Calculated properties

Task: estimate the HSE06 (relaxed in HSE06) result for nitrogen substituting for oxygen in amorphous InGaZnO4 with a low density of 5.53 g/cm³ (O site, original bond lengths Zn–O 1.82 Å, Ga–O 1.90 Å, In–O 2.21 and 2.49 Å) (remark: a learned potential made the glass; not checked against measurements, and a related check on crystals missed; one site in one model).
Answer: transition level ε(0/+) measured down from the CBM 1.80 eV, transition level ε(−/0) measured down from the CBM 1.24 eV, transition level ε(−/+) measured from the VBM 0.97 eV, transition level ε(0/+) measured from the VBM 0.69 eV and transition level ε(−/0) measured from the VBM 1.25 eV